Simulation summary

## Ge(001)-(2×1):H surface, apart from the reacting sites, reaction GeH3C4H9(g) → GeH2C4H9* + H* (dissociative adsorption) at the two atoms of one dimer (bare Ge and bare Ge), in-plane supercell area 2.56 nm²
r2SCAN+rVV10 results
d_Ge-Ge (new bond, final state): 2.43 Å
new H-Ge bond length in the product: 1.54 Å